Computed values

Q: What does GGA-PBEsol give for MgSiAs2O8 (Amm2)?
A: The theoretical minimum direct energy gap is 2.338 eV.

Q: What does r2SCAN meta-GGA give for Rb$_{3}$Na$_{2}$Br$_{5}$ (I4/mmm)?
A: The theoretical minimum direct energy gap is 4.555 eV.

Task: estimate the GGA-PBE result for an isolated sheet of CaH$_{2}$O$_{2}$ (+3% biaxial strain in its plane).
Answer: theoretical minimum direct energy gap 3.657 eV

Q: What does HSE06@PBE give for W$_{2}$MoO$_{9}$ (Cmmm) (-1% biaxial strain in the (010) plane)?
A: The theoretical minimum direct energy gap is 2.573 eV.

Q: What does GLLB-SC give for Hf$_{2}$ZrTiO$_{8}$ (I$\bar{4}$2m) (+1.6% uniaxial strain along [100])?
A: The theoretical minimum direct energy gap is 5.780 eV.

Task: estimate the HSE06 hybrid DFT result for vacancy-ordered double perovskite cesium titanium(IV) chloride (at 2 GPa).
Answer: theoretical minimum direct energy gap 3.586 eV

Q: What does HSE06@PBE give for an isolated sheet of Sn$_{2}$Ge$_{2}$Se$_{5}$S$_{3}$ (+2.4% biaxial strain in its plane)?
A: The theoretical minimum direct energy gap is 1.168 eV.

Task: estimate the revPBE result for GeTiO$_{4}$ (F$\bar{4}$3m) (on the lattice of GeSiO4).
Answer: theoretical minimum direct energy gap 5.535 eV